Computed values

Crystal & Case & Method & Remark & Permeation barrier (highest point on the lowest-barrier path through the glass, relative to the free gas) [eV] & Activation energy for diffusion, from the most stable site to the top of the easiest path through the glass [eV] \\
\hline
vitreous GeSe$_2$ & one He atom, at one cell's bottleneck, in a ring of 10 Ge and 10 Se atoms, centred 2.5 Å from the nearest atom of the undisturbed glass, closest contact He to Se 2.70 Å & r²SCAN on r²SCAN+rVV10 geometries & not checked against measurements; a learned potential made the glass & 0.24 & 0.23 \\